First-principles data

Task: estimate the r2SCAN result for Si substituting for Ru at the Σ5 (310)[001] symmetric tilt grain boundary in RuAl with the CsCl structure (on a Ru site at a distance of 1.7 Å from the grain boundary plane, 1 solute atom per 0.84 nm² of boundary) (remark: not checked against measurements).
Answer: segregation energy relative to a substitutional site in bulk RuAl (negative = favorable segregation) -0.45 eV